Calculated properties

rhombohedral RhZr3Hf2 (R-3m) (at the lattice parameters of Hf2Ti3Rh) was studied in sX-LDA, where its calculated band gap Eg equals 0.00 eV.

Within rVV10, triclinic GaAlSe4 (P1) is found to have a calculated band gap Eg of 0.51 eV.

monoclinic OsHCl6 (C2/m) (at 2 gigapascals) was studied in GW (G₀W₀@r²SCAN), where its calculated band gap Eg equals 1.72 eV.

Within LDA, tetragonal CuIrCa2C (P4/mmm) is found to have a calculated band gap Eg of 0.00 eV.